With rev-vdW-DF2, we obtain for Ta4NbMo2 in Cmmm (remark: doubtful: it includes the strain energy of another functional's geometry) an energy of mixing from Ta4Nb3 and Ta4Mo3 in the P6/mmm structure of -1.574 meV/atom.